Computed values

Compound  Case  Functional  Remark  Single-atom removal energy, referenced to an isolated adatom on the surface [eV]
a 5-atom Ag cluster on Si(111), with one H on each top Si atom  lowest form found, unreacted with the surface  r²SCAN+rVV10  this method missed its lab check; rests on an intact structure that is metastable against reacting with the surface; the flat form isn't level  1.40
a 4-atom Ru cluster on α-cristobalite SiO2(101) with 4.9 NH2 per nm²  lowest form found, unreacted with the surface  DFT-PBEsol  the same calculation in r2SCAN+rVV10 missed its lab check; may include a change of the surface itself; an atom lies within the surface; includes the cost of raising sunken adatoms to the surface; rests on an intact structure that is metastable against reacting with the surface; the surface is metastable, as it has a lower form; the flat form isn't level  2.74